Simulation summary

Task: estimate the EV93 result for an ordered AlP0.25As0.25Sb0.5(11-20) slab (P3m1, No. 156) (8.3 Å thick).
Answer: ionization potential (IP) 4.82 eV

Q: What does DFT (PBEsol) give for ordered Cd0.4Zn0.6Te0.1S0.3Se0.6 (Pm, No. 6)?
A: The E_form is -0.60 eV per atom.

Q: What does SOGGA give for a 2D form of ScBiTe3 (R3m, No. 160) (layer count 1)?
A: The theoretical direct band gap is 1.339 eV.

Task: estimate the DFT (r2SCAN) result for a neutral yttrium-on-magnesium antisite (next to 4 Mg and 4 Y) in Mg2YAu (F-43m, No. 216) (32 atoms per supercell, pure elements as reference).
Answer: formation energy E_f 0.87 eV

Q: What does DFT (PBEsol) give for Pt4Ni (C2/m, No. 12) (remark: doubtful: the average over energy may be far from the value at the Fermi level itself, and can even change the other way)?
A: The D(E) averaged from about 0.4 eV below to about 0.4 eV above EF is 1.453 states/eV per atom.

Task: estimate the DFT (r2SCAN) result for SnGeSi4 (I-4m2).
Answer: E_form 0.09 eV per atom

Q: What does AM05 give for a neutral Sn vacancy in Pb2Sn2SSe3 (R-3m) (32-atom cell, from the pure elements) (remark: doubtful: it includes the strain energy of another functional's geometry)?
A: The formation energy E_f is 1.30 eV.

Q: What does DFT (PBEsol) give for a slab cut parallel to the (11-20) plane of BaLaAu4 (≈7-Å-thick layer with the outermost Au substituted by Pt, indices in the ordered crystal's lattice basis)?
A: The mean nearest-neighbor separation is 2.836 Å, the geometric thickness (center to center of the outermost atoms) is 4.654 Å and the distance from a substituent to the closest unsubstituted atom of the slab is 2.652 Å.

Task: estimate the DFT (PBEsol) result for a titanium substitutional on vanadium in VRh3 (Pm-3m, No. 221) (doped with 12.5% titanium).
Answer: D(E) averaged from about 0.4 eV below to about 0.4 eV above EF 0.717 states/eV per atom

Task: estimate the PET-OMat-S (machine-learned potential) result for V3CoNi2 (P4/mmm, No. 123).
Answer: lowest zone-center optical phonon frequency (negative if imaginary) 106.7 cm⁻¹

Task: estimate the HSEsol result for an ordered V2In0.5Al0.5C(11-20) slab (P-6m2, No. 187) (4.4 Å thick).
Answer: work function 4.30 eV

Task: estimate the optB86b-vdW result for a tantalum substitutional on vanadium in VWSn (I4/mmm, No. 139) (1 in every 10 substituted).
Answer: D(E) averaged from about 0.4 eV below to about 0.4 eV above EF 0.836 states/eV per atom

Q: What does PBEsol+DMFT give for a L10 CoNi(110) slab (P4/mmm, No. 123) (5.1 Å thick)?
A: The largest paramagnetic-state d-shell local moment at long times is 1.694 Bohr magnetons and the maximum instantaneous local moment of a d shell is 1.893 Bohr magnetons.

Q: What does r2SCAN+D3(BJ) give for a MgTiZn(001) slab (P4/nmm, No. 129) (10.3 Å thick)?
A: The work function is 3.71 eV.

Q: What does DFT-LDA give for a silicon substitutional on phosphorus (site 2 of 2) in ordered NbAs0.5P0.5 (C2, No. 5) (1 in every 9 substituted) (remark: doubtful: it includes the strain energy of another functional's geometry)?
A: The energy of substitution is 1.44 eV.

Q: What does r2SCAN+SOC give for a tantalum substitutional on titanium in TiNiAl5 (R3m, No. 160) (1 in every 4 substituted)?
A: The energy of substitution is 0.18 eV.